Simulation summary

| formula | symmetry | system | functional | electron work function [eV] |
|---|---|---|---|---|
| BaAl2Si2 | P-3m1 | (20-21) surface | r²SCAN | 2.9 |
| intermetallic EuZn2Sn2(101) surface | P4/nmm, #129 | - | r²SCAN+rVV10 | 3.3 |
| tetragonal Ni2BaAs2(102) surface | I4/mmm, #139 | spin-unpolarized | r²SCAN | 3.8 |
| TbRhAs (terbium rhodium arsenide) | Pnma, #62 | (201) facet | r²SCAN | 3.6 |
| intermetallic CaAgZn(20-1) surface | C2/m, #12 | - | r²SCAN | 2.9 |
| Pt3Ge2 (platinum germanide) | Pnma, #62 | (001) facet | r²SCAN | 4.8 |
| FeCo3Ga2 | P4/mmm | (103) surface | r²SCAN | 4.7 |
| intermetallic TaMnPt6(112) surface | P4/mmm, #123 | - | r²SCAN | 5.3 |
| intermetallic AuIn3(120) surface | P4_2/n, #86 | - | r²SCAN | 4.0 |
| Sc3Ir4Zn | P4/mmm | (111) surface | DFT-LDA | 4.4 |
| Tl2Cu2SnTe4 (thallium copper tin telluride) | Ibam, #72 | (110) facet | r²SCAN+rVV10 | 4.7 |
| GeSiTe3(10-13) surface | P-31m, #162 | - | r²SCAN+rVV10 | 4.9 |
| intermetallic ZrNi2Rh(100) surface | Cmcm, #63 | - | r²SCAN | 4.1 |
| Zr3RuO (zirconium ruthenium oxide) | Cmcm, #63 | (010) facet | r²SCAN | 3.7 |
| Li2Sc3Pt3 | P63/mcm | (11-20) surface | r²SCAN | 3.0 |
| intermetallic TiW3(114) surface | Immm, #71 | - | r²SCAN | 4.3 |